Computed values

GaAl3Te2SeS [P3m1, No. 156]
functional: r2SCAN+rVV10
remark: doubtful: it includes the strain energy of another functional's geometry
E_f: -0.62 eV atom⁻¹

PtSn2S4Se2 [P-3m1, No. 164], neutral V_S defect (next to 3 Pt), 36-atom cell, from the pure elements
functional: rev-vdW-DF2
defect formation enthalpy ΔHf: 2.28 eV

ordered InSe0.5S0.5 [P-3m1, No. 164]
functional: DFT (LDA)
calculated Eg (direct): 0.332 eV

ordered PbS0.4Se0.6 [C2/m, No. 12], neutral V_Se defect (site 2 of 2), 30-atom cell
functional: DFT (PBE)
calculated occupied-unoccupied gap: 0.268 eV